Calculated properties

hydrogen transfer to the surface (Ta(CH<sub>3</sub>)<sub>3</sub>Cl<sub>2</sub>* → Ta(CH<sub>2</sub>)(CH<sub>3</sub>)<sub>2</sub>Cl<sub>2</sub>* + H*) on Al-terminated Al<sub>3</sub>Ta(110) with an initial Al adatom density of 17.2 nm⁻², slab area 1.4 × 10⁻¹⁴ cm² per cell by optB88-vdW//rev-vdW-DF2 (remark: the same calculation in rev-vdW-DF2 missed its lab check on clean surfaces' barriers; the barrier may be too high, as the path starts above the reactants' lowest state; a lower path, on which other bonds change too, may exist) => activation energy (E<sub>a</sub>) relative to the adsorbed reactant state 1.47 eV, E<sub>TS</sub> − E(gas-phase reactant) 0.86 eV
amorphous mixed oxide of indium, gallium and zinc in the atomic proportions 2:1:3, O atom (neighbours Zn at 1.95 Å (which has 4 O), In at 2.12 Å (6 O), In at 2.22 Å (6 O), Zn at 2.26 Å (6 O)), pristine, quenched model 3, 1 eV broadening, energies calibrated against the measured ZnO peak by r2SCAN with a full core hole (remark: not checked against measurements; a learned potential made the glass) => peak absorption cross section at the oxygen K edge (1st peak out of 3) 0.99 Mb, O K-edge absorption cross section at the 2nd of 3 peaks 0.74 Mb, O K-edge XANES intensity at the top of peak 3 of 3 (as a cross section) 0.35 Mb
Ni/Si-terminated NiSi(111) precovered with 1.9 (EtCp) per nm², with Si<sub>2</sub>Cl<sub>6</sub> adsorbed, slab area 1.54 × 10⁻¹⁴ cm² per cell by r2SCAN+rVV10//rev-vdW-DF2 (remark: the same calculation in rev-vdW-DF2 missed its lab check on clean surfaces) => adsorption energy E<sub>ads</sub> (negative = bound) -0.62 eV
HfO<sub>2</sub> on Si(001) with an interfacial SiO<sub>2</sub> layer, model's 18 Hf atoms bonded to six O in the amorphous HfO2 in a stack by PBEsol on HSE06 geometries (remark: atoms' shifts narrowly missed their lab check; one small model of the interface; the frozen core made Hf's shifts 21% too large in test molecules) => ⟨ΔE<sub>B</sub>⟩ of Hf 4f (initial state, zero at the mean line inside the amorphous HfO<sub>2</sub>) -0.05 eV, minimum initial-state ΔBE(Hf 4f) vs. mean line in the a-HfO<sub>2</sub> interior -0.41 eV, maximum initial-state Hf 4f core-level shift relative to the mean line inside the amorphous HfO<sub>2</sub> 0.22 eV
bare Pt(111), surface Pt atom (bonded to 9 Pt, and to C of the adsorbate; 0.3 Å above the adsorbate-free surface's top heavy atom) beside the adsorbed product of the step SiMe3* → SiMe2* + Me* (earlier: SiMe3(NMe2) dissociates at its bond to NMe2), coverage 0.94 per nm² by r2SCAN+rVV10 (remark: the program warned about the relaxation's electronic state; the product may have lower forms) => min. Pt-Pt bond distance 2.72 Å, maximum Pt–Pt bond length 2.97 Å, Pt–C(ads) bond length 2.05 Å
α-In<sub>2</sub>Se<sub>3</sub>-type Ga<sub>2</sub>O<sub>3</sub> monolayer, octahedrally coordinated cations with a centred middle anion (AbCaB), lattice of the polar phase by r2SCAN+rVV10 (remark: not checked against measurements) => total-energy difference E − E(polar) 89.23 meV per 5-atom cell
hydroxylated m-HfO<sub>2</sub>(-111) with 2.3 terminal OH, 2.3 bridging OH and 2.3 H<sub>2</sub>O per nm², C atom (in C8H26N4Zr; bonded to 3 H and N; one of 8 alike) of reacted Zr(NMe2)4 (turned into C8H26N4Zr (with H2 from the slab, on O)), adsorbed at a surface density of 0.76 × 10¹⁴ per cm² by r2SCAN ΔSCF on r2SCAN+rVV10 geometries (remark: its lab check passed, but had no case like this; other products may be lower) => C 1s core ionization energy (relative to the vacuum level of the surface with no adsorbate, calibrated using one experimental peak) 291.11 eV
a-GaZnO (Ga:Zn = 1:2), H atom (of a hydroxyl; nearest O at 0.996 and 1.73 Å; its O has Ga at 1.84 Å (which has 4 O), Ga at 1.88 Å (4 O)) at interstitial H (charge -1; as a hydroxyl; nearest metals Ga at 2.4 Å, Ga at 2.5 Å, Zn at 2.8 Å, Ga at 2.8 Å and Zn at 3.3 Å) by LAK on r2SCAN geometries (remark: such values missed their lab check, which had only other elements; a learned potential made the glass; it may ionize in a larger cell; metals trap two of the electrons, and in HSE06 such forms are almost never as stable as charge +1; includes a lasting rearrangement of the glass) => ²H quadrupolar coupling constant (C_Q) 0.204 MHz, asymmetry parameter of the nuclear quadrupole interaction 0.10
zinc-blende GaAs in F-43m, Be on Ga's site next to a vacancy of As, charge +2, C3v symmetry by RPBE at r2SCAN's lattice => ⟨d(Be–As)⟩ (defect Be, 3 neighbors, 64-site cell, 1 k-point) 2.193 Å
α-cristobalite SiO<sub>2</sub>(101) with a single-silanol surface concentration of 4.9 × 10¹⁴ cm⁻², reaction O-Si(SiCl3)Cl2* + H2O + NH3 → O-Si(SiCl3)Cl(OH)* + NH3·HCl (co-reactant's ligand exchange; following O-H* + Si2Cl6 → O-Si(SiCl3)Cl2* + HCl; the grafted Si is bonded to one O of the surface; SiCl3 = trichlorosilyl), simulation box cross-sectional area: 1.63 nm2 by HSE06-D3(BJ)//r2SCAN+rVV10 (remark: not checked against measurements) => co-adsorption energy, both molecules, before reaction (negative = bound) -1.26 eV, reaction energy ΔE from non-interacting reactants to adsorbed products, desorption not included -2.21 eV
conversion of NH<sub>2</sub>OH and SiH<sub>2</sub>(OH)(SiH<sub>3</sub>) to SiH<sub>2</sub>(OH)(ONH<sub>2</sub>) and SiH<sub>4</sub> in an aqueous medium, solutes in molecular (undissociated) form, 1 M in pure water, implicit solvation only by DLPNO-CCSD(T)/CBS//B3LYP-D4 plus ωB97M-V/SMD solvation (remark: checked against only a few measurements) => ΔG of reaction (25 °C) -104.2 kJ/mol
GaN(10-10) with one NH<sub>2</sub> on each surface Ga atom and one H on each surface N atom, surface Ga atom (bonded to 3 N, and to N of the adsorbate; 1.8 Å below the adsorbate-free surface's top heavy atom) beside the adsorbed product of the step NH2* + N2H4 → NHNH2* + NH3, adsorbed at a surface density of 1.01 × 10¹⁴ per cm² by PBEsol ΔSCF on r2SCAN+rVV10 geometries (remark: its lab check passed, but had no case like this; the product may have lower forms) => ΔE<sub>B</sub>(Ga 2p3/2) relative to the substrate line 0.11 eV
bare wurtzite ZnO(10-10), surface Zn atom (bonded to H and 3 O; 0.3 Å above the adsorbate-free surface's top heavy atom) beside reacted GeH4 (split into GeH3 (on O) and H (on Zn)), coverage 0.75 per nm² by r2SCAN+rVV10 (remark: other products may be lower) => bond length d(Zn-H) 1.55 Å, shortest Zn–O bond length 1.99 Å, largest bonded Zn–O distance 2.20 Å
perovskite CaTiO3 with 1 Mg for Ti and 2 Nb for Ti in 8 formula units, lowest arrangement found, stress-free, space group P1, pseudocubic axes a ≤ b ≤ c, single domain at 0 K and fixed strain by r2SCAN+rVV10 with PBEsol's Born charges and ε∞ (remark: this method missed its lab check; the cell is polar, so this may be a frozen ferroelectric's response; r2SCAN+rVV10 overestimates undoped CaTiO3's permittivity) => large-signal permittivity along b over ±1 MV/cm 140, induced dipole moment per unit volume along b at 1 MV/cm (dielectrically stiffer sense) 10.56 μC cm⁻², stored energy density at 1 MV/cm along the b axis for the stiffer field polarity 4.39 J/cm³, P<sub>ind</sub> along b at 1 MV/cm (softer field polarity) 14.10 μC cm⁻², charged energy density for a b-axis field of 1 MV/cm with the dielectrically softer polarity 4.45 J/cm³
Aurivillius-phase SBT in Cmc2<sub>1</sub>, Ag<sub>i</sub> center, optimal growth conditions for doping, Ag at 0 eV on a chemical-potential scale where the pure element is 0 by r2SCAN with HSE06 band edges (remark: a lower state may be missing; not checked against measurements) => formation energy (charge +3, Fermi level at VBM) -2.52 eV, formation energy (charge +2, Fermi level at VBM) -1.33 eV, formation energy (charge +1, Fermi level at VBM) -0.11 eV, formation energy ΔE<sub>f</sub> with the Fermi level at the center of the bandgap 1.77 eV
a-InGaO (In:Ga = 1:2), H atom (of a hydroxyl; nearest O at 1.003 and 1.67 Å; its O has Ga at 1.93 Å (which has 4 O), In at 2.28 Å (7 O)) at interstitial H (charge -1; as a hydroxyl; nearest metals Ga at 2.4 Å, In at 2.6 Å, Ga at 2.7 Å, Ga at 2.8 Å and Ga at 3.1 Å) by LAK on r2SCAN geometries (remark: such values missed their lab check, which had only other elements; a learned potential made the glass; metals trap two of the electrons, and in HSE06 such forms are almost never as stable as charge +1; includes a lasting rearrangement of the glass) => ²H quadrupolar coupling constant (C_Q) 0.184 MHz, asymmetry parameter of the nuclear quadrupole interaction 0.05
adsorbed SiH<sub>3</sub> on Mo(110) (cyclopentadienyl precoverage 2.3 nm⁻²), slab area 1.75 × 10⁻¹⁴ cm² per cell by rev-vdW-DF2 (remark: this method missed its lab check on clean surfaces; the clean surface's cell may differ in width) => shift in adsorption energy vs. the clean surface (positive if weaker) -0.13 eV
NbN (niobium mononitride) in P-6m2, Au diffusion via vacancies, substituting for Nb, as a complex with a vacant Nb site by optB86b-vdW on r2SCAN geometries (remark: not checked against measurements; activation energies built on it missed their lab check) => barrier to migration parallel to the (001) plane 2.52 eV, upper bound on the 3D migration barrier 3.49 eV, highest saddle-point energy for solute jumps, relative to the most stable solute–vacancy pair 1.79 eV
an extra Ir atom in amorphous MgAl2O4, mean over cells' lowest sites by r2SCAN (remark: not checked against measurements; a learned potential made the glass) => ε(3+/2+) − E<sub>v</sub> 1.08 eV, ε(2+/+) − E<sub>v</sub> 1.17 eV, ε(+/−) − E<sub>v</sub> 2.59 eV
rutile titania in P4<sub>2</sub>/mnm, Rh<sub>Ti</sub> center, total magnetic moment 3 μB for q = +2 and 2 μB for q = +1 by HISS + one-dimensional multiphonon theory with HSE06 coupling (remark: the carrier changes its orbital on the way; depends on the cell's size; the host also self-traps holes; from an extrapolated curve; other routes probably dominate; such values missed their lab check badly, and real capture can be far faster) => direct multiphonon-emission cross section for valence-band hole capture at 300 K, q = +1 5.5e-18 cm²
perovskite BaTiO<sub>3</sub> with 1 Bi and 1 Na both substituting for Ba per 8 formula units, lowest-energy config. found, stress = 0, SG Cm, pseudocubic a ≤ b ≤ c by PBEsol (remark: not checked against measurements; functionals give different space groups) => lattice parameter a 3.927 Å, cell length b 3.927 Å, unit cell parameter c 4.084 Å, volume per formula unit 62.98 Å3, average bond angle at anions shared by neighboring octahedra 170.3 degrees
hydroxylated bixbyite Y2O3(111), with 3.1 bridging OH per nm², O atom (in ClMoO2; bonded to Mo, and to Y of the surface) of reacted MoO2Cl2 (split into ClMoO2 (on O and Y) and Cl (on Y)), coverage 0.52 per nm² by PBEsol ΔSCF on r2SCAN+rVV10 geometries (remark: not checked against measurements; other products may be lower) => O 1s binding energy shift relative to O bonded to Mo in gas-phase MoO<sub>2</sub>Cl<sub>2</sub> -4.24 eV
Ir(cod)Cp adsorbed on Ir(211) precovered with 5.5 H per nm², 1.82 nm² cell, cod: 1,5-cyclooctadiene by rev-vdW-DF2 (remark: this method missed its lab check on clean surfaces) => formation energy (against Ir(cod)Cp(g)) -2.39 eV, shift in adsorption energy vs. the clean surface (positive if weaker) 1.60 eV
gas-phase oxidative addition of H<sub>2</sub>S to Ru(dmbd)(CO)<sub>2</sub> to give RuH(dmbd)(SH)(CO)<sub>2</sub>, dmbd: 2,3-dimethylbutadiene by transition-state theory with Eckart tunneling on PBE0-D3(BJ)//ωB97X-D3(BJ) (remark: the same calculation in ωB97M-V missed its lab check on rates; overstated, as the saddle lies below the reactants; may be far slower at low pressure) => log₁₀ of the second-order rate constant (cm³ molecule⁻¹ s⁻¹) in the infinite-pressure limit at 100 °C -9.7, log₁₀ of the second-order rate constant (cm³ molecule⁻¹ s⁻¹) in the infinite-pressure limit at 200 °C -10.5, log₁₀ of the second-order rate constant (cm³ molecule⁻¹ s⁻¹) in the infinite-pressure limit at 300 °C -11.0, log₁₀ of the second-order rate constant (cm³ molecule⁻¹ s⁻¹) in the infinite-pressure limit at 400 °C -11.4
F-covered W(110) (14.2 F nm⁻², added to the bare surface), one impact of a neutral 25 eV Ar atom, incident along the surface normal, path 1.68 Å from F at 1.6 Å above the top and 1.37 Å from F at 1.3 Å above the top, substrate at 0 K, depths relative to the highest host atom, positive downward by r2SCAN molecular dynamics (remark: one trajectory, not a mean) => E<sub>k</sub>(slab) after 158.2 fs 5.44 eV, E<sub>k</sub>(slab) after 498 fs 5.62 eV
tetragonal germanium oxide, W<sub>Ge</sub> center, in the q = +2 charge state by PBEsol => W-O bond length (4 nearest O atoms) 1.90 Å, W–O distance (5th to 6th nearest O atoms) 1.93 Å
amorphous In-Zn oxide (In:Zn = 1:5), Zn atom (bonded to 3 O and 1 H; to 4 O without the defect; 1.86 Å from the defect) at an O vacancy holding two H (charge 0; as two H on metals; the missing O was bonded to 4 Zn; nearest metals Zn at 1.7 Å, Zn at 2.0 Å, Zn at 2.1 Å, Zn at 2.6 Å and In at 3.1 Å) by HSE06 on r2SCAN geometries (remark: such values missed their lab check; a learned potential made the glass) => C_Q (e²qQ/h) of ⁶⁷Zn 31.0 MHz
a-InZnO (In:Zn = 2:1), O atom (bonded to 4 In; 3.16 Å from the defect) at an O vacancy holding two H (charge 0; as two H on metals; the missing O was bonded to 4 In; nearest metals In at 1.9 Å, In at 2.1 Å, In at 2.4 Å, In at 2.6 Å and In at 3.4 Å) by HSE06 on r2SCAN geometries (remark: such values missed their lab check; a learned potential made the glass) => electric quadrupole coupling constant C_Q of the O-17 nucleus 1.54 MHz
amorphous mixed oxide of indium, gallium and zinc in the atomic proportions 1:2:1, Ga atom (bonded to 4 O; 3.04 Å from the defect) at an O vacancy (charge +2; the missing O was bonded to 2 Ga and 1 Zn; nearest metals Zn at 2.1 Å, Ga at 2.3 Å, Ga at 2.9 Å, Ga at 3.0 Å and Zn at 3.7 Å) by HSE06 on r2SCAN geometries (remark: such values missed their lab check; a learned potential made the glass) => C_Q(⁷¹Ga) 33.0 MHz
reaction SiH<sub>3</sub>CH<sub>3</sub>* → CH<sub>3</sub>* + SiH<sub>3</sub>* on Si-terminated tetragonal WSi<sub>2</sub>(112) precovered with 12.9 O per nm², slab area 1.24 × 10⁻¹⁴ cm² per cell by rev-vdW-DF2 (remark: the surface itself rearranges; the layer rearranges into a higher form than its reference, and a lower one may exist; may include a further rebuilding of the surface) => stretched C-Si bond length in the TS geometry (bond breaking) 2.52 Å, absolute value of the transition-state imaginary frequency, frozen slab 237 cm⁻¹, net Bader charge of the adsorbate at the transition state -0.13 e, ΔZPE‡ (forward) -0.04 eV
a-InZnO (In:Zn = 1:3), O atom (bonded to 1 In and 3 Zn; 3.03 Å from the defect) at interstitial H (charge +1; as a hydroxyl; nearest metals Zn at 2.4 Å, In at 2.5 Å, Zn at 2.5 Å, In at 2.6 Å and Zn at 3.0 Å) by LAK on r2SCAN geometries (remark: such values missed their lab check; a learned potential made the glass) => electric quadrupole coupling constant C_Q of the O-17 nucleus -2.05 MHz
bare Si0.5Ge0.5(100), with buckled dimers (p(2×2)), surface Si atom (bonded to H, Si and 2 Ge; 0.5 Å below the adsorbate-free surface's top heavy atom) beside reacted AsH3 (split into AsH2 (on Si) and H (on Si)), coverage 0.82 per nm² by HSE06 ΔSCF on r2SCAN+rVV10 geometries (remark: its lab check passed, but had no case like this; one random arrangement of the alloy; other products may be lower) => Si 2p3/2 core ionization energy (relative to the vacuum level of the surface with no adsorbate, calibrated using one experimental peak) 104.39 eV, ΔE<sub>B</sub>(Si 2p3/2) relative to the substrate line 0.17 eV